Calculated properties

According to r²SCAN, Cs$_2$BaP$_2$O$_6$ (R$\bar{3}$m) has an ab-plane effective electron mass of 0.61 m_0 and an electron effective mass along the c axis of 0.53 m_0.
According to r²SCAN, Cs(NH$_3$)NH$_2$ (Pnma) has a conduction-band effective mass of 0.44 m_0.
According to r²SCAN+rVV10, Rb$_2$PaBr$_4$Cl$_2$ (C2/m) has a Br quadrupolar coupling magnitude of 47.5 MHz, a maximum bromine nuclear quadrupole resonance (NQR) frequency of 25.3 MHz, an electric field gradient V$_{zz}$ at Cl of 2.78 ×10²¹ V/m², an EFG asymmetry parameter η at the Cl site of 0.96, a Cl quadrupolar coupling magnitude of 5.49 MHz and a maximum chlorine nuclear quadrupole resonance (NQR) frequency of 3.14 MHz.
At the r²SCAN level, ScRhIr$_2$B (P4/mmm) shows an intraband plasma frequency of 3.83 eV, a √⟨v_F²⟩ of 3.92 ×10⁵ m/s, a resistivity–mean free path product (ρλ) of 13.6 ×10⁻¹⁶ Ω m², a ħω_p,min of 3.80 eV, a largest principal plasma frequency of 3.84 eV and a ρ × λ (best axis) of 13.4 ×10⁻¹⁶ Ω m².
According to r²SCAN, Lu2Ge2O7 (P-1) has a Lu 5d electron count per atom (filled states) of 1.1, an occupied Lu 5d band center relative to the valence band maximum of -2.90 eV, a Lu 4f electron count per atom (filled states) of 14, an occupied Lu 4f band center relative to the valence band maximum of -1.87 eV, a Ge 4s electron count per atom (filled states) of 0.5 and an occupied Ge 4s band center relative to the valence band maximum of -7.00 eV.
According to r²SCAN, CuRhSe$_4$ (C2/m) has a Cu 3d electron count per atom (filled states) of 9.6, an occupied Cu 3d band centre relative to E$_F$ of -2.99 eV, a Rh 4d electron count per atom (filled states) of 7.9, an occupied Rh 4d band centre relative to E$_F$ of -2.83 eV, a Se 4p electron count per atom (filled states) of 4.3 and an occupied Se 4p band centre relative to E$_F$ of -3.69 eV.
At the r²SCAN level, Li3Ce2PaS6 (C2/m) shows a μ_0M_s of 0.17 T and a spin polarisation at the Fermi level of 83 %.
At the r²SCAN level, Ni5CuGa2 (Pbam) shows an intraband plasma frequency of 3.32 eV, a √⟨v_F²⟩ of 2.72 ×10⁵ m/s, a resistivity–mean free path product (ρλ) of 15.4 ×10⁻¹⁶ Ω m², a ħω_p,min of 3.05 eV, a largest principal plasma frequency of 3.47 eV and a ρ × λ (best axis) of 14.2 ×10⁻¹⁶ Ω m².
According to r²SCAN, Sr2LaRuO6 (P21/c) has a mean net atomic charge of Sr from Bader analysis of 1.62 e, a mean net atomic charge of La from Bader analysis of 2.07 e, a mean net atomic charge of Ru from Bader analysis of 2.15 e and a mean net atomic charge of O from Bader analysis of -1.24 e.
At the r²SCAN+U+rVV10 level, TlCuHgCl$_5$ (C2/c) shows a calculated bandgap energy of 0.76 eV.
At the r²SCAN level, Li5BiS4 (Immm) shows an energy separation between the two highest valence bands of 1.11 eV.
At the r²SCAN+U+rVV10 level, Na$_6$NiI$_8$ (Fm$\bar{3}$m) shows a mean atomic volume of 33.6 Å3/atom.
According to r²SCAN, Ca$_2$MnPt$_2$ (Immm) has a density of states at the Fermi level of 0.47 per eV per atom.
At the r²SCAN level, Sr$_4$Pt$_4$Si (P4$_2$/n) shows a mean net atomic charge of Sr from Bader analysis of 1.35 e, a mean net atomic charge of Pt from Bader analysis of -1.71 e and a mean net atomic charge of Si from Bader analysis of 1.46 e.
At the r²SCAN level, Ti2MoC3 (Pnma) (remark: metallic, and in good metals electrons carry most of the heat) shows a Pugh's ratio B/G of 1.36, a P-wave velocity V$_P$ of 9.55 km/s, a shear wave velocity of 5.82 km/s, a Debye sound velocity v$_D$ of 6.43 km/s, a Debye temperature of 884 K and a minimum phonon thermal conductivity of 2.5 W/(m·K).
At the r²SCAN+rVV10 shifted to the HSE06 gap level, ScI$_2$Cl (C2/m) shows a static index of refraction (electronic only) of 2.09, a high-frequency dielectric constant of 4.35, a n at 589 nm of 2.20, a Δn (long-wavelength limit) of 0.144, a birefringence at 589 nm of 0.192 and an Abbe's number of 11.